Simulation summary

| crystal | space group | functional | result |
|---|---|---|---|
| K3 S8 Sc3 Zr1 | R-3m | r2SCAN | principal component of the electric field gradient at the potassium site -2.54 ×10²¹ V/m²; EFG asymmetry parameter η at the K site 0.51; magnitude of e²qQ/h at the K site 3.70 MHz; max. NQR freq. (K) 1.93 MHz; principal component of the electric field gradient at the scandium site -0.40 ×10²¹ V/m²; EFG asymmetry parameter η at the Sc site 0.60 |
| Li3LuS3 | R-3 | r2SCAN | principal component of the electric field gradient at the lithium site -0.039 ×10²¹ V/m²; EFG asymmetry parameter η at the Li site 0.54; magnitude of e²qQ/h at the Li site 0.038 MHz; max. NQR freq. (Li) 0.020 MHz; principal component of the electric field gradient at the lutetium site -1.53 ×10²¹ V/m²; EFG asymmetry parameter η at the Lu site 0.00 |
| Ga2 Ir2 Ta2 Zr1 | R-3m | r2SCAN | principal component of the electric field gradient at the zirconium site -6.82 ×10²¹ V/m²; EFG asymmetry parameter η at the Zr site 0.00; magnitude of e²qQ/h at the Zr site 29.0 MHz; max. NQR freq. (Zr) 8.71 MHz; principal component of the electric field gradient at the tantalum site -8.59 ×10²¹ V/m²; EFG asymmetry parameter η at the Ta site 0.00 |
| As2 Fr1 | C2/m | r²SCAN+rVV10 | principal component of the electric field gradient at the francium site -21.0 ×10²¹ V/m²; EFG asymmetry parameter η at the Fr site 0.84 |
| Al1 Au3 Sn1 | C2/m | r2SCAN | principal component of the electric field gradient at the aluminum site 2.00 ×10²¹ V/m²; EFG asymmetry parameter η at the Al site 0.98; magnitude of e²qQ/h at the Al site 7.09 MHz; max. NQR freq. (Al) 1.88 MHz; principal component of the electric field gradient at the tin site -5.21 ×10²¹ V/m²; EFG asymmetry parameter η at the Sn site 0.13 |
| Ca1 Co1 Ge3 | Cmmm | r2SCAN | principal component of the electric field gradient at the calcium site 0.87 ×10²¹ V/m²; EFG asymmetry parameter η at the Ca site 0.44; magnitude of e²qQ/h at the Ca site 0.858 MHz; max. NQR freq. (Ca) 0.180 MHz; principal component of the electric field gradient at the cobalt site -3.97 ×10²¹ V/m²; EFG asymmetry parameter η at the Co site 0.56 |
| Ni1 Rh2 Ru3 | P-1 | r2SCAN | principal component of the electric field gradient at the nickel site -0.62 ×10²¹ V/m²; EFG asymmetry parameter η at the Ni site 0.25; magnitude of e²qQ/h at the Ni site 2.43 MHz; max. NQR freq. (Ni) 1.23 MHz |
| Ba3 O9 Pb2 Te1 | P-1 | r2SCAN | principal component of the electric field gradient at the tellurium site 3.75 ×10²¹ V/m²; EFG asymmetry parameter η at the Te site 0.09 |
| Ba2 Cd1 I2 O2 | C2/m | r²SCAN+rVV10 | principal component of the electric field gradient at the oxygen site 8.30 ×10²¹ V/m²; EFG asymmetry parameter η at the O site 0.00; magnitude of e²qQ/h at the O site 5.14 MHz; max. NQR freq. (O) 1.54 MHz; principal component of the electric field gradient at the iodine site 6.45 ×10²¹ V/m²; EFG asymmetry parameter η at the I site 0.96 |
| Ca2 Mg1 O6 Sb1 | P21/c | r2SCAN | principal component of the electric field gradient at the calcium site -1.88 ×10²¹ V/m²; EFG asymmetry parameter η at the Ca site 0.24; magnitude of e²qQ/h at the Ca site 1.86 MHz; max. NQR freq. (Ca) 0.395 MHz; principal component of the electric field gradient at the magnesium site 0.44 ×10²¹ V/m²; EFG asymmetry parameter η at the Mg site 0.98 |
| C2 Re1 Sm2 | Pnma | r2SCAN | principal component of the electric field gradient at the rhenium site -42.6 ×10²¹ V/m²; EFG asymmetry parameter η at the Re site 0.88; magnitude of e²qQ/h at the Re site 1999 MHz; max. NQR freq. (Re) 540 MHz |
| Ba6P2I3Cl | C2/m | r²SCAN+rVV10 | principal component of the electric field gradient at the phosphorus site 0.64 ×10²¹ V/m²; EFG asymmetry parameter η at the P site 0.02; principal component of the electric field gradient at the chlorine site 0.33 ×10²¹ V/m²; EFG asymmetry parameter η at the Cl site 0.14; magnitude of e²qQ/h at the Cl site 0.643 MHz; max. NQR freq. (Cl) 0.323 MHz |
| Ag1 Ni1 Te2 | R-3m | r2SCAN | principal component of the electric field gradient at the tellurium site 1.22 ×10²¹ V/m²; EFG asymmetry parameter η at the Te site 0.00 |
| Al1 Ba2 Mg1 Pd2 | Ibam | r²SCAN+rVV10 | principal component of the electric field gradient at the aluminum site -0.74 ×10²¹ V/m²; EFG asymmetry parameter η at the Al site 0.15; magnitude of e²qQ/h at the Al site 2.64 MHz; max. NQR freq. (Al) 0.787 MHz |
| Bi2 Hf3 Zr2 | C2/m | r2SCAN | principal component of the electric field gradient at the zirconium site 6.31 ×10²¹ V/m²; EFG asymmetry parameter η at the Zr site 0.49; magnitude of e²qQ/h at the Zr site 26.9 MHz; max. NQR freq. (Zr) 7.72 MHz; principal component of the electric field gradient at the bismuth site 22.1 ×10²¹ V/m²; EFG asymmetry parameter η at the Bi site 0.52 |
| Be1 Ca1 Cl5 Na1 | C2/c | r²SCAN+rVV10 | principal component of the electric field gradient at the sodium site -1.15 ×10²¹ V/m²; EFG asymmetry parameter η at the Na site 0.80; magnitude of e²qQ/h at the Na site 2.88 MHz; max. NQR freq. (Na) 1.59 MHz; principal component of the electric field gradient at the calcium site -2.42 ×10²¹ V/m²; EFG asymmetry parameter η at the Ca site 0.53 |
| Zr5Co2In4 | Pbam | r2SCAN | principal component of the electric field gradient at the cobalt site 5.22 ×10²¹ V/m²; EFG asymmetry parameter η at the Co site 0.15; magnitude of e²qQ/h at the Co site 53.0 MHz; max. NQR freq. (Co) 11.3 MHz |
| Mn1 Nb1 Te3 Tl1 | P21/m | r²SCAN+rVV10 | principal component of the electric field gradient at the thallium site 8.72 ×10²¹ V/m²; EFG asymmetry parameter η at the Tl site 0.06; principal component of the electric field gradient at the manganese site -2.62 ×10²¹ V/m²; EFG asymmetry parameter η at the Mn site 0.39; magnitude of e²qQ/h at the Mn site 20.9 MHz; max. NQR freq. (Mn) 6.10 MHz |
| Y10IrAl3 | P63/mmc | r2SCAN | principal component of the electric field gradient at the aluminum site -1.45 ×10²¹ V/m²; EFG asymmetry parameter η at the Al site 0.70; magnitude of e²qQ/h at the Al site 5.15 MHz; max. NQR freq. (Al) 1.43 MHz |
| Fr2 Se3 Zr1 | Cmcm | r²SCAN+rVV10 | principal component of the electric field gradient at the francium site -11.8 ×10²¹ V/m²; EFG asymmetry parameter η at the Fr site 0.80; principal component of the electric field gradient at the zirconium site 3.59 ×10²¹ V/m²; EFG asymmetry parameter η at the Zr site 0.78; magnitude of e²qQ/h at the Zr site 15.3 MHz; max. NQR freq. (Zr) 4.19 MHz |
| ZrRhPd2 | P4/mmm | r2SCAN | principal component of the electric field gradient at the zirconium site 0.74 ×10²¹ V/m²; EFG asymmetry parameter η at the Zr site 0.00; magnitude of e²qQ/h at the Zr site 3.16 MHz; max. NQR freq. (Zr) 0.947 MHz; principal component of the electric field gradient at the rhodium site -5.85 ×10²¹ V/m²; EFG asymmetry parameter η at the Rh site 0.00 |
| Ba1 Ni8 P4 | I4/m | r2SCAN | principal component of the electric field gradient at the barium site 12.9 ×10²¹ V/m²; EFG asymmetry parameter η at the Ba site 0.00; magnitude of e²qQ/h at the Ba site 73.4 MHz; max. NQR freq. (Ba) 36.7 MHz; principal component of the electric field gradient at the phosphorus site -2.46 ×10²¹ V/m²; EFG asymmetry parameter η at the P site 0.38 |
| Au3 Cu1 Si4 Y2 | P-4m2 | r2SCAN | principal component of the electric field gradient at the yttrium site 3.54 ×10²¹ V/m²; EFG asymmetry parameter η at the Y site 0.21; principal component of the electric field gradient at the copper site -1.84 ×10²¹ V/m²; EFG asymmetry parameter η at the Cu site 0.00; magnitude of e²qQ/h at the Cu site 9.80 MHz; max. NQR freq. (Cu) 4.90 MHz |
| CaC2-type SrC2 | - | r2SCAN | principal component of the electric field gradient at the strontium site -6.15 ×10²¹ V/m²; EFG asymmetry parameter η at the Sr site 0.00; magnitude of e²qQ/h at the Sr site 45.3 MHz; max. NQR freq. (Sr) 7.56 MHz; principal component of the electric field gradient at the carbon site -7.14 ×10²¹ V/m²; EFG asymmetry parameter η at the C site 0.00 |
| Bi2 Fe1 Ni1 Ti2 | I-42d | r2SCAN | principal component of the electric field gradient at the titanium site -1.87 ×10²¹ V/m²; EFG asymmetry parameter η at the Ti site 0.82; magnitude of e²qQ/h at the Ti site 11.1 MHz; max. NQR freq. (Ti) 2.22 MHz; principal component of the electric field gradient at the iron site 0.41 ×10²¹ V/m²; EFG asymmetry parameter η at the Fe site 0.00 |
| YZr2Ag | P4mm | r2SCAN | principal component of the electric field gradient at the yttrium site -4.72 ×10²¹ V/m²; EFG asymmetry parameter η at the Y site 0.00; principal component of the electric field gradient at the silver site -4.38 ×10²¹ V/m²; EFG asymmetry parameter η at the Ag site 0.00 |
| In1 N1 Ti3 | Pm-3m | r2SCAN | principal component of the electric field gradient at the titanium site -9.38 ×10²¹ V/m²; EFG asymmetry parameter η at the Ti site 0.00; magnitude of e²qQ/h at the Ti site 56.0 MHz; max. NQR freq. (Ti) 12.0 MHz; principal component of the electric field gradient at the indium site -0.25 ×10²¹ V/m²; EFG asymmetry parameter η at the In site 0.00 |
| In1 Si2 Sr2 | Cmmm | r2SCAN | principal component of the electric field gradient at the strontium site 2.14 ×10²¹ V/m²; EFG asymmetry parameter η at the Sr site 0.82; magnitude of e²qQ/h at the Sr site 15.8 MHz; max. NQR freq. (Sr) 2.48 MHz; principal component of the electric field gradient at the indium site -7.44 ×10²¹ V/m²; EFG asymmetry parameter η at the In site 0.76 |
| Ag1 In4 Zr5 | P4/mmm | r2SCAN | principal component of the electric field gradient at the silver site -3.54 ×10²¹ V/m²; EFG asymmetry parameter η at the Ag site 0.00 |
| Cl9 K3 Mn2 Pb1 | P-3m1 | r²SCAN+U+rVV10 | principal component of the electric field gradient at the lead site -8.34 ×10²¹ V/m²; EFG asymmetry parameter η at the Pb site 0.00; principal component of the electric field gradient at the manganese site 0.20 ×10²¹ V/m²; EFG asymmetry parameter η at the Mn site 0.00; magnitude of e²qQ/h at the Mn site 1.62 MHz; max. NQR freq. (Mn) 0.486 MHz |
| Cs2CuI3 | C2/c | r²SCAN+rVV10 | principal component of the electric field gradient at the cesium site 4.41 ×10²¹ V/m²; EFG asymmetry parameter η at the Cs site 0.27; magnitude of e²qQ/h at the Cs site 0.366 MHz; max. NQR freq. (Cs) 0.078 MHz; principal component of the electric field gradient at the copper site 9.00 ×10²¹ V/m²; EFG asymmetry parameter η at the Cu site 0.07 |
| MnH3C7O3 | P-1 | r²SCAN+rVV10 | principal component of the electric field gradient at the manganese site 8.56 ×10²¹ V/m²; EFG asymmetry parameter η at the Mn site 0.54; magnitude of e²qQ/h at the Mn site 68.3 MHz; max. NQR freq. (Mn) 19.5 MHz |